DFT results

crystal	symmetry	system	theory	remark	result
rhombohedral Co$_2$CuSn$_4$	R$\bar{3}$m	(10$\bar{1}$1) surface plane, film thickness 10.5 Å	DFT (r2SCAN)	-	mean distance to the nearest neighbour 2.559 Å; distance between the film's outermost nuclei 9.062 Å; shortest distance between two atoms 2.513 Å
rhombohedral Hf$_3$Zr$_3$TiN$_8$	R$\bar{3}$m	neutral Zr-on-Hf antisite defect (Zr$_{\mathrm{Hf}}$), periodic cell with 30 atoms	DFT (r2SCAN)	-	mean outward shift of the defect site's first shell of neighbours 0.022 Å; largest shift of a host atom 0.025 Å
monoclinic NbMo$_3$S$_6$Se$_2$	Pm	As incorporated on the Se sublattice (As$_{\mathrm{Se}}$) (next to 1 Mo and 2 Nb), sublattice concentration 1/4	optB88-vdW	-	density of states within about 0.4 eV of the Fermi level 0.322 states/eV per atom
trigonal Ru$_2$Co$_3$	P3m1	-	DFT (r2SCAN)	-	lattice constant a 2.618 Å; lattice constant c 20.30 Å
tetragonal Yb$_2$SnGe$_2$	P4/mbm	neutral missing Sn atom (V$_{\mathrm{Sn}}$), periodic cell with 30 atoms	hybrid DFT (HSE06)	doubtful	density of states within about 0.4 eV of the Fermi level 0.375 states/eV per atom
hexagonal La$_3$Pt$_2$CuIn$_3$	P$\bar{6}$2m	(10$\bar{1}$0) surface plane, film thickness 20.0 Å	SevenNet-l3i5 (machine-learned potential)	-	surface energy 0.75 J/m2
trigonal Pd$_2$CuAl$_3$	P$\bar{3}$m1	(11$\bar{2}$0) surface plane, film thickness 8.5 Å	DFT (LDA)	doubtful: it includes the strain energy of another functional's geometry	surface energy 1.46 J/m2
monoclinic Y$_6$BSe$_3$S$_2$	C2/m	(010) surface plane, film thickness 17.6 Å	hybrid DFT (HSE06)	doubtful: it includes the strain energy of another functional's geometry	surface energy 0.91 J/m2
monoclinic Ca$_2$Pd$_2$Cu	C2/m	Pt incorporated on the Pd sublattice (Pt$_{\mathrm{Pd}}$), sublattice concentration 1/12	hybrid DFT (HSE06)	-	substitution energy -0.42 eV
Ba2SrAu2Zn2As4	C2/m	-	PET-MAD-S 1.6+D3(BJ) (machine-learned potential)	-	shear modulus (Hill average) 31.61 GPa; Young's modulus (Hill average) 80.18 GPa; highest zone-centre vibration of the computed cell 206.4 cm⁻¹; energy of mixing from Ba3Au2Zn2As4 and Sr3Au2Zn2As4 in the P-3m1 structure 6.531 meV/atom; Poisson's ratio (Hill average) 0.268; longitudinal speed of sound in a polycrystal 3.735 km/s
cubic TiRuAl$_2$	F$\bar{4}$3m	-	hybrid DFT (HSE06)	-	calculated widest gap near the Fermi level 0.870 eV; calculated gap between filled and empty levels 0.870 eV
TiSe2	R-3m	-	r2SCAN+D3(BJ)	-	density of states within about 0.2 eV of the Fermi level 0.220 states/eV per atom; mean Fermi velocity 3.566 10⁵ m/s